Calculated properties

Task: estimate the DFT (r2SCAN) result for orthorhombic intermetallic LaZnAl (space group Ima2).
Answer: enthalpy of formation -0.5 eV atom⁻¹

Q: What does hybrid DFT (HSE06) give for Ti6FeRuRh4 (space group I4/mmm)?
A: The mean atomic volume is 14 Å³ per atom.

Q: What does TM give for PtB (space group P-3m1)?
A: The D(E) averaged from about 0.2 eV below to about 0.2 eV above E_F is 0.081 states/eV per atom.

Q: What does HISS give for orthorhombic intermetallic IrAl5 (space group Pmmm) (+1.6% biaxial strain in the (010) plane)?
A: The wavenumber of the lowest-lying optical phonon at the Brillouin zone centre (negative if imaginary) is 112.6 cm-1.